With ωB97X-D3(BJ), we obtain for the gas-phase formation of Cu(SiH3) and SiH3I from CuI and Si2H6 by silylation a Cu-I distance (reacting bond in the first reactant) of 2.37 Å, a Cu-I Mayer bond order (reacting bond in the first reactant) of 1.04, a Hirshfeld charge on the Cu in the first reactant of 0.36 e, a Si-Si distance (reacting bond in the second reactant) of 2.33 Å, a Si-Si Mayer bond order (reacting bond in the second reactant) of 0.95 and a Hirshfeld charge on the Si at the reaction site in the second reactant of 0.2 e.